Calculated properties

Pd₅AuZn₄ (space group No. 123) by r2SCAN meta-GGA → states at Fermi level with spin-orbit coupling 0.23 per eV per atom
Nb5Ir4Ga (space group P4/mmm) by r2SCAN meta-GGA → mean Bader charge (Nb) 1.11 e, mean Bader charge (Ir) -1.23 e, mean Bader charge (Ga) -0.65 e